Computed values

[DFT (r2SCAN)] LaTiOsO6 in P312: density = 6.52 g/cm³, energy above competing phases = 5 meV/atom, cohesive energy = 6.40 eV/atom
[r²SCAN+rVV10] tetragonal sodium ruthenium arsenide NaRu2As2 in #139: energy of formation = -0.40 eV per atom
[DFT (r2SCAN)] Co2Mn3TiO8 in C2/m: volume = 10.8 Å³ per atom
[DFT (r2SCAN)] LuMnSi2 in Cmcm: shear modulus = 75 GPa, Young's modulus = 188 GPa